DFT results

Calculations on a Cu dopant on a Pd site in L11 AgPd (on 1 of 16 sublattice sites) with SOGGA yield a substitution energy of 0.19 eV.
With hybrid DFT (HSE06), we obtain for Sr substituting for Ca in Ca2RhAl3 [R-3m] (1 in 8) (remark: doubtful: it includes the strain energy of another functional's geometry) a substitution energy of 0.56 eV.
Calculations on an Ag dopant on a Ge site (next to 6 Pd and 3 Ti) in PdTiGe [P-62m] (on 1 of 9 sublattice sites) with DFT (PBEsol) yield a substitution energy of 2.23 eV.
Calculations on a Zn dopant on a Tl site (next to 3 F and 3 O) in Tl3TeO3F3 [R3] (on 1 of 9 sublattice sites) with SevenNet-0 (machine-learned potential) yield a substitution energy of -0.10 eV.
With DFT (PBEsol), we obtain for an Al dopant on a Fe site (next to 8 Fe) in D03 Fe3Ge (on 1 of 24 sublattice sites) a substitution energy of -0.25 eV.
Calculations on an As dopant on an O site (next to 1 V) in V2ZrO7 [Pa-3] (on 1 of 28 sublattice sites) with DFT (r2SCAN) yield a substitution energy of 5.69 eV.
With DFT (PBEsol), we obtain for a Zn dopant on a Ga site in Al3GaCo3 [R-3m] (on 1 of 4 sublattice sites) a substitution energy of 0.49 eV.
With hybrid DFT (HSE06), we obtain for a Pt dopant on a Pd site in Ag3PdBa4 [Pmm2] (on 1 of 4 sublattice sites) a substitution energy of -0.34 eV.
With DFT (PBEsol), we obtain for a Pd dopant on a Ga site in Ga2S2Te [I41md] (on 1 of 12 sublattice sites) (remark: doubtful) a substitution energy of 2.59 eV.
With hybrid DFT (HSE06), we obtain for a Pb dopant on an Al site (site 1 of 5) in Al5In2As6Sb [Cm] (on 1 of 10 sublattice sites) a substitution energy of 2.02 eV.
Calculations on a Si dopant on an Al site in Al2NiNb [P4/mmm] (on 1 of 16 sublattice sites) with SevenNet-0 (machine-learned potential) yield a substitution energy of -0.22 eV.
Calculations on Cd substituting for Al (next to 6 Al and 6 V) in V2Al3 [P4/m] (1 in 18) with DFT (r2SCAN) yield a substitution energy of 1.22 eV.